crystal; system; functional; remark; result
isolated slab with 8 metal-atom layers built from bulk P42/nmc Hf0.5Zr0.5O2 in the (112) orientation; indexed with a = 3.6 Å, b = 3.6 Å, c = 5.2 Å, Hf and Zr on alternating planes, each surface with 1 × (2 F in place of one O) per 37 Å²; r2SCAN+rVV10; "not checked against measurements; the film left that phase as it relaxed, and what it became depends on the search; rough, as the bare film leaves this phase"; energy change from the bare film (per O replaced by 2 F, taking up HF and giving off H2O, negative if favorable) -3.220 eV
vacuum-separated ZrO2 (001) slab containing 6 cation planes and constructed from the non-centrosymmetric orthorhombic structure (space group Pca2_1); polar axis c, with 1 × (3 O replaced by 2 N) on each face per 27 Å² cell, faces named by its polarization as cut; one-shot HSE06 on r2SCAN+rVV10 orbitals and geometries; "not checked against measurements; the film left that phase as it relaxed, and what it became depends on the search; rough, as the bare film leaves this phase"; energy change from the bare film (per 3 O replaced by 2 N, taking up NH3 and giving off H2O, negative if favorable) 4.888 eV
vacuum-separated HfO2 (001) slab containing 4 cation planes and constructed from the non-centrosymmetric orthorhombic structure (space group Pca2_1); c-axis polarization, 26 Å² cell, 2 H2O added to each surface, 1 H⁺ relocated from the positively poled to the negatively poled surface; LDA on r2SCAN+rVV10 geometries; "not checked against measurements; rough, as the bare film leaves this phase"; energy change from the bare film (per cell, taking up H2O, negative if favorable) -8.633 eV